Simulation summary

Fe-Co-Ni compound FeCoNi (#156)
functional: EAM (force field)
remark: without LO-TO splitting
highest zone-center phonon frequency: 266 cm-1

ZrSnS4 (Imma)
functional: MACE-MPA-0+D3(BJ) (machine-learned potential)
remark: without LO-TO splitting
highest zone-center phonon frequency: 328 cm-1